Calculated properties

Within HSE06, a complex of a Nb substitutional on Hf and a Zr substitutional on Hf in m-HfO₂ (charge 0, spin 1/2, about C1 symmetry, nucleus: Hf with 7 O at 2.04 to 2.24 Å, 3.41 Å from the atom with the most spin) (remark: hardly checked against measurements for such a metal; the isotropic part lacks core polarization) is found to have a principal ¹⁷⁷Hf hyperfine value (smallest in size) of 19.1 MHz, a principal ¹⁷⁷Hf hyperfine value (middle in size) of 19.8 MHz and a principal ¹⁷⁷Hf hyperfine value (largest in size) of 20.8 MHz.